Calculated properties

alpha-alumina (space group R-3c), Mo_Al, spin-3/2 center with charge 0 and roughly C3 symmetry by DFT-HSE06 -> net spin on all the Al atoms 0.06 electrons, net spin on all the Mo atoms 2.38 electrons, net spin on all the O atoms 0.56 electrons